Computed values

Gd2NiIn8 [P4/mmm, tetragonal] | PBE+U | lattice parameter a: 4.650 angstrom | lattice parameter c: 12.18 angstrom
CdZrO2Br2 [P4mm, tetragonal], at 1 gigapascals | PBE+D3(BJ) | dilatation ΔV/V: -2.872 %
In2AlAs3 [I-4m2, tetragonal] | MACE-MPA-0 (machine-learned potential) | lowest q = 0 optical phonon frequency ν_opt (minus sign if imaginary): 56.53 1/cm
HgCd2SeTe2 [I-4m2], on the lattice of HgZn2SeTe2 | PBE | calculated band gap: 0.2 eV
YTaO4 [I41md] | PBE (remark: without LO-TO splitting) | top zone-centre optical mode: 801 1/cm; vs expt.: YTaO4 (M fergusonite (monoclinic)): highest zone-centre phonon 825 cm⁻¹ (Raman-active modes only, Raman spectroscopy)
Zr5Sn3Se [P63/mcm, hexagonal], -0.8% (0001) biaxial strain | PET-OMAD-S (machine-learned potential) | ΔE vs. the undeformed cell: 2.111 meV/atom | average of the two in-plane principal stresses (tension taken as positive): -2.042 GPa
ordered Cd0.75Zn0.25Te [Cm, monoclinic], +1.5% (001) biaxial strain | r²SCAN | orientationally averaged effective hole mass (harmonic average): 0.271 m0 | ΔE vs. the undeformed cell: 2.548 meV/atom | average of the two in-plane principal stresses (tension taken as positive): 0.870 GPa
Ba2Hf2N3H3 [P-4m2, tetragonal], fixed Ba2Hf2N3F3 cell | PBE | calculated band gap: 1.4 eV
CoNiGeSi [Pmm2, orthorhombic], ε_[100] = -1.5%, uniaxial | SevenNet-l3i5 (machine-learned potential) | average volume per atom: 12 Å3/atom
BP [P-6m2] | rev-vdW-DF2 | calculated density: 2.171 g/cm3 | mean nearest-neighbour distance: 1.853 angstrom | lattice parameter a: 3.210 angstrom | lattice parameter c: 7.164 angstrom | shortest B nearest-neighbor distance: 1.853 angstrom; vs expt.: BP (cubic, F-43m): density 2.97 g/cm³ (theoretical density)
In4Ga2P5As [Pm, monoclinic] | HSE06@PBE | calculated band gap: 1.0 eV
CeBi2FeO6 [R3, rhombohedral], at 20 gigapascals | CHGNet 0.3.0 (machine-learned potential) | average volume per atom: 13 Å3/atom
Sn4GeSi7 [Cm, monoclinic] | WC | formation enthalpy: 0.2 eV atom⁻¹
ordered Hf0.5Ti0.5S3, isolated sheet, +2% in-plane biaxial strain | PBEsol (remark: doubtful) | electron affinity χ: 5.2 eV
Sn2MgO3 [P4/nmm, tetragonal] | LDA | calculated band gap: 1.1 eV
Ta3WC4 [C2/m], +1.5% biaxial strain in the (001) plane | PBE | N(E) within ~0.2 eV of E_F: 0.360 states/eV per atom | ΔE vs. the undeformed cell: 9.885 meV/atom | average of the two in-plane principal stresses (tension taken as positive): 9.883 GPa
CdHgZn3S5 [R3m], -2.25% biaxial strain in the (11-20) plane | PBEsol | average volume per atom: 21 Å3/atom
ordered Na0.5K0.5Cl [R-3m, rhombohedral] | PET-OMat-S (machine-learned potential) | formation enthalpy: -2.0 eV atom⁻¹
Al3P2As [Imm2] | r²SCAN | calculated band gap: 1.8 eV
Cs2SnBrClI4 [I4mm, tetragonal] | PBEsol (remark: doubtful: the gap is so narrow that the bands may be inverted) | CBM effective mass: 0.25 m0
HfZrTi2O8 [Cm], +1.12% shear strain between [010] and [100] | WC | calculated band gap: 2.9 eV
ScAgBr4 [P2/m, monoclinic], -2.4% [001] uniaxial strain, lateral dimensions fixed | PBE+D3(BJ) | orientationally averaged effective hole mass (harmonic average): 1.008 m0 | ΔE vs. the undeformed cell: 1.786 meV/atom | uniaxial stress (+ tensile, − compressive): -0.793 GPa
Ca2ZnO2Cl2 [I4/mmm, tetragonal], at 10 gigapascals | PBE0@PBE | calculated band gap: 4.8 eV
ordered YIn0.5Ga0.5O3 [P-6m2, hexagonal], +2% (0001) biaxial strain | WC | CBM effective mass: 0.38 m0
aluminium diboride [P6/mmm, hexagonal] | MACE-MPA-0 (machine-learned potential) | lowest q = 0 optical phonon frequency ν_opt (minus sign if imaginary): 245.0 1/cm
CoNiGe2 [Pmc21, orthorhombic], +2% (100) biaxial strain | r²SCAN | N(E) within ~0.2 eV of E_F: 0.358 states/eV per atom | ΔE vs. the undeformed cell: 5.373 meV/atom | average of the two in-plane principal stresses (tension taken as positive): 2.794 GPa
ordered Ge0.5Si2.5N4 [Pm, monoclinic], +2.25% (001) biaxial strain | MACE-MPA-0+D3(BJ) (machine-learned potential) | ΔE vs. the undeformed cell: 14.28 meV/atom | average of the two in-plane principal stresses (tension taken as positive): 9.191 GPa
ordered Si0.5Ge0.5 [Pmm2, orthorhombic] | LDA | maximum first-shell Ge–neighbour separation r_max: 2.429 angstrom
W3SnSSe7 [P3m1, trigonal] | PBE+D3(BJ) | average volume per atom: 21 Å3/atom
PbCdSeTe [R3m, rhombohedral], -1.5% (0001) biaxial strain | PBE | lattice parameter a: 4.288 angstrom | lattice parameter c: 21.60 angstrom | calculated density: 7.624 g/cm3 | mean nearest-neighbour distance: 2.983 angstrom | minimum first-shell distance around Se: 2.879 angstrom | maximum first-shell Se–neighbour separation r_max: 3.120 angstrom
CrFePtNi [P4mm, tetragonal] | PET-OMat-S (machine-learned potential) (remark: without LO-TO splitting) | top zone-centre optical mode: 269 1/cm
ordered In0.5Al0.5Sb [P3m1, trigonal], +2% [11-20] uniaxial strain, lateral dimensions fixed | GW (G0W0 from PBE) | calculated minimum direct band gap: 0.771 eV